Calculated properties

Task: estimate the HSE06 result for an oxygen–hydrogen defect pair (O_{N}–H_{i}) in h-BN (at the measured lattice, charge +1, spin 1/2, about Cs symmetry, nucleus: B with 3 N at 1.43 to 1.45 Å, 2.97 Å from the atom with the most spin, mean of 2 alike) (remark: in a test radical the isotropic part was over 25% off the all-electron value).
Answer: principal ¹¹B hyperfine value (smallest in size) -2.45 MHz, principal ¹¹B hyperfine value (middle in size) -3.70 MHz, principal ¹¹B hyperfine value (largest in size) -5.70 MHz and core-polarization part of the isotropic ¹¹B hyperfine coupling -0.42 MHz